Simulation summary

Compound & Space group & Case & Method & Mean transverse strain ε$_{trans}$ [%] \\
\hline
dolomite-type BaB$_{2}$TiO$_{6}$ & R$\bar{3}$ & +2% [0001] uniaxial strain & PBEsol & -0.403 \\
rhombohedral PbSi$_{4}$C$_{5}$ & R3m & -0.5% [0001] uniaxial strain & PBE & 0.066 \\
trigonal Pt$_{5}$S$_{7}$Se$_{3}$ & P3m1 & -0.8% [1$\bar{1}$00] uniaxial strain & rev-vdW-DF2 & 0.448 \\
hexagonal intermetallic Na$_{2}$MgCd & P6$_{3}$/mmc & +4.5% [1$\bar{1}$00] uniaxial strain & LDA & -1.676 \\
hexagonal close-packed Re & - & +1.6% [1$\bar{1}$00] uniaxial strain & PBE & -0.449 \\
rhombohedral intermetallic SmLa & R$\bar{3}$m & +1.5% [1$\bar{1}$00] uniaxial strain & PBE & -0.292 \\
SnSi4C5 & P3m1 & +1% uniaxial strain along [0001] & PBEsol & -0.113 \\
orthorhombic ScSr$_{2}$TaO$_{6}$ (scandium strontium tantalum oxide) & Pmm2 & +1.5% [100] uniaxial strain & PBE & -0.327 \\
2H-WSe$_{2}$ & - & +0.8% [1$\bar{1}$00] uniaxial strain & PBE+D3(BJ) & -0.131 \\
wurtzite ZnS & P63mc & +1% uniaxial strain along [0001] & PBE & -0.228 \\
MnS & P63/mmc & -2.4% uniaxial strain along [0001] & PBE & 0.534 \\
hexagonal intermetallic Mn$_{6}$IrPd & P$\bar{6}$m2 & -1.6% [0001] uniaxial strain & PBE & 0.425 \\
hexagonal intermetallic IrCu & P$\bar{6}$m2 & -0.75% [1$\bar{1}$00] uniaxial strain & PBEsol & 0.243 \\
hexagonal InGaS$_{2}$ (indium gallium sulfide) & P$\bar{6}$m2 & -1.2% [0001] uniaxial strain & PBE+D3(BJ) & 0.137 \\
Nb2Mo2SSe7 & P3m1 & +0.8% uniaxial strain along [1-100] & PBE+D3(BJ) & -0.168 \\
tetragonal Cd$_{2}$ZnTe$_{3}$ (cadmium zinc telluride) & I$\bar{4}$m2 & -1% [001] uniaxial strain & PBEsol & 0.399 \\